Simulation summary

Calculations on the TiMo4 (110) surface (I4/m, tetragonal) (d_slab = 5.0 Å) with DFT (PBE) yield a mean nearest-neighbor separation of 2.532 angstrom, a film thickness measured between the outermost atomic centers of 3.687 angstrom and a minimum interatomic distance of 2.492 angstrom.
Calculations on the marcasite-type nickel diarsenide (001) surface (d_slab = 8.9 Å) with r2SCAN meta-GGA yield a mean nearest-neighbor separation of 2.282 angstrom, a film thickness measured between the outermost atomic centers of 7.000 angstrom and a minimum interatomic distance of 2.240 angstrom.
With DFT (PBEsol), we obtain for the cesium triiodide (001) surface (Pnma, orthorhombic) (d_slab = 10.1 Å) a mean nearest-neighbor separation of 3.121 angstrom, a film thickness measured between the outermost atomic centers of 9.881 angstrom and a minimum interatomic distance of 2.829 angstrom.
With DFT (PBE), we obtain for a (001) film of ZrTiO4 (about 8 Å thick ({001} on the underlying tetragonal axes), with S for the outermost O) a mean nearest-neighbor separation of 2.047 angstrom, a vertical distance between the top and bottom atoms of 7.821 angstrom and a distance from a substituted site to the nearest host atom in the film of 2.280 angstrom.